Simulation summary

According to r2SCAN, Hf8C4N in No. 166 (temperature: 1400, phases: crystal) has a volume of the crystal at 1400 K, by ab initio dynamics of 15.46 Å³ per atom.